Computed values

r2SCAN+rVV10 run on P4/mmm CoPt(001) on Pnma MoO3(100) finished: shortest distance across = 1.92 Å, interface dipole = -2.10 eV
r2SCAN+rVV10 run on tetragonal niobium arsenide (103) deposited on pyrochlore lanthanum zirconate (110) finished: shortest distance across = 1.85 Å, interface dipole = 1.69 eV
r2SCAN+rVV10 run on hexagonal Nb5N6(0001) deposited on paraelectric barium aluminate (0001) finished: shortest distance across = 2.12 Å, interface dipole = 1.48 eV
r2SCAN+rVV10 run on L10 platinum manganese (001) deposited on cubic carbon(100) finished: shortest distance across = 1.95 Å
r2SCAN+rVV10 run on bcc niobium(110) deposited on columbite magnesium niobate (100) finished: shortest distance across = 1.96 Å, interface dipole = 2.35 eV
r2SCAN+rVV10 run on rhombohedral PdCoO2(0001) deposited on tetragonal manganese(II) fluoride (101) finished: shortest distance across = 2.08 Å, interface dipole = -0.24 eV
r2SCAN+rVV10 run on Fm-3m ScSb(100) on Fd-3m MgSc2S4(110) finished: shortest distance across = 2.45 Å, interface dipole = -0.08 eV
r2SCAN+rVV10 run on orthorhombic Ag3Sn(001) deposited on α-Bi2Ti4O11(100) finished: shortest distance across = 2.17 Å, interface dipole = 0.38 eV
r2SCAN+rVV10 run on tetragonal iron platinum (100) deposited on orthorhombic aluminum titanate (011) finished: shortest distance across = 1.97 Å, interface dipole = 0.14 eV
r2SCAN+rVV10 run on cubic MgPd(111) deposited on trigonal palladium thiophosphate (0001) finished: shortest distance across = 2.39 Å, interface dipole = -0.51 eV
r2SCAN+rVV10 run on P63/mmc C(0001) on R3c LiTaO3(11-20) finished: shortest distance across = 2.93 Å, interface dipole = -0.38 eV
r2SCAN+rVV10 run on titanium disilicide (021) [Cmcm] deposited on perovskite yttrium scandate (100) finished: shortest distance across = 1.73 Å, interface dipole = 1.97 eV
r2SCAN+rVV10 run on monoclinic niobium diantimonide (001) deposited on tetragonal Zr3GeO8(001) finished: shortest distance across = 2.05 Å, interface dipole = -0.30 eV
r2SCAN+rVV10 run on Pm-3m NdCd(110) on P-3m1 SrZn2As2(0001) finished: shortest distance across = 2.63 Å, interface dipole = -0.99 eV
r2SCAN+rVV10 run on tetragonal dinickel boride (101) deposited on monoclinic bismuth scandate (010) finished: shortest distance across = 1.36 Å, interface dipole = 0.96 eV
r2SCAN+rVV10 run on P63/mmc Ti2GaC(0001) on P-4m2 AlGaAs2(112) [zincblende (110)] finished: shortest distance across = 2.52 Å, interface dipole = 0.39 eV
r2SCAN+rVV10 run on P4/mmm FePt(001) on Fd-3m C(100) finished: shortest distance across = 1.92 Å
r2SCAN+rVV10 run on orthorhombic vanadium monoboride (010) deposited on bcc chromium(100) finished: shortest distance across = 2.30 Å
r2SCAN+rVV10 run on hexagonal BaAg5(11-21) deposited on orthorhombic zinc germanium nitride (010) finished: shortest distance across = 2.22 Å, interface dipole = -1.86 eV
r2SCAN+rVV10 run on α-Ga(100) deposited on orthorhombic beryllium silicon nitride (010) finished: shortest distance across = 1.98 Å, interface dipole = 0.44 eV
r2SCAN+rVV10 run on orthorhombic CaAg(010) deposited on hexagonal CaIn2P2(10-12) finished: shortest distance across = 2.47 Å, interface dipole = -1.94 eV
r2SCAN+rVV10 run on cubic lanthanum dihydride (110) deposited on silica(100) [P41212] finished: shortest distance across = 2.45 Å, interface dipole = -4.19 eV
r2SCAN+rVV10 run on cubic calcium(100) deposited on monoclinic yttrium orthosilicate (11-1) finished: shortest distance across = 2.16 Å, interface dipole = 1.32 eV
r2SCAN+rVV10 run on Fm-3m HfN(100) on P63/mmc MoTe2(0001) finished: shortest distance across = 3.08 Å, interface dipole = -2.00 eV